Calculations on a nearest-neighbor Ti(Hf)–Oᵢ pair in baddeleyite-type HfO₂ (charge +1, spin 1/2, about C1 symmetry, nucleus: O with 1 O at 1.36 Å and 3 Hf at 2.17 to 2.75 Å, part of the defect and with the most spin) with DD-PBE0 on HSE06 geometries (remark: the sign means little, as η is near 1) yield a ¹⁷O CQ of 14.2 MHz. With PBEsol on HSE06 geometries, we obtain for an Os(Al) center in corundum (Al₂O₃) (charge +3, spin 1, about C1 symmetry, nucleus: O with 1 Os at 1.83 Å and 3 Al at 1.93 to 2.17 Å, 1.83 Å from the atom with the most spin) (remark: the sign means little, as η is near 1) a ¹⁷O CQ of -2.39 MHz. With r2SCAN on HSE06 geometries, we obtain for a Pb(Zr) center in m-ZrO₂ (charge +1, spin 1/2, about C1 symmetry, nucleus: O with 2 Zr at 2.07 to 2.18 Å and 1 Pb at 2.11 Å, 3.03 Å from the atom with the most spin) a ¹⁷O CQ of -5.03 MHz and a net unpaired spin inside the atomic Voronoi polyhedron of 0.019 electrons. With r2SCAN on HSE06 geometries, we obtain for a nearest-neighbor N(O)–Si(Hf) pair in hafnon (HfSiO₄) (charge 0, spin 1/2, about Cs symmetry, nucleus: O with 1 Si at 1.63 Å and 2 Hf at 2.11 to 2.27 Å, 2.92 Å from the atom with the most spin, mean of 2 alike) (remark: the sign means little, as η is near 1) a ¹⁷O CQ of -2.65 MHz.